When gaseous LuS⁻ (singlet, anion of: lutetium monosulfide) is calculated with ωB97X-D3(BJ), the Lu–S separation is 2.312 Å.